Computed values

Compound; Case; Theory; Remark; M_tot (spin) for charge state +2 [μB]
NH-decorated S vacancy near the interface of amorphous Al2O3 on a MoS2 monolayer; 1.5 Å into the monolayer MoS2 from interface 1; HSE06+D3(BJ); "one site in one model; the passivant doesn't stay bonded at the defect"; 0.00